DFT results

H-decorated V_N near the interface between Si3N4 and the polar GaN surfaces, a-Si3N4/GaN(0001) Ga-face, interface 1, 1.5 Å into the a-Si3N4 by HISS (remark: one site in one model; shallow levels aren't counted; the passivant doesn't stay bonded at the defect; the defect moves or rebonds away from this site) → stable charge state at the VBM of GaN 2 e, equilibrium charge state with E_F at the conduction band edge of GaN 0.00 e
near-interface V_Ga-H defect in an Al2O3/GaN(0001) stack, 0.8 Å into the GaN from its (0001) gallium-face interface with Al2O3 (interface 1) by HISS (remark: one site in one model; shallow levels aren't counted; includes a wider rearrangement of the stack) → stable charge state at the VBM of GaN 4 e, equilibrium charge state with E_F at the conduction band edge of GaN -2 e
Ga3-coordinated Se that takes the place of an N dangling-bond atom near the interface of SiO2 deposited on polar-face GaN, 1.0 Å into the GaN from its (000-1) nitrogen-face interface with SiO2 (interface 2) by HISS (remark: one site in one model; shallow levels aren't counted; includes a wider rearrangement of the stack; its depth differs with its charge) → stable charge state at the VBM of GaN 2 e, equilibrium charge state with E_F at the conduction band edge of GaN 0.00 e